compound & symmetry & method & electron effective mass [m_0] \\
\hline
Ge$_3$SiO$_8$ & Immm & PBE & 0.26 \\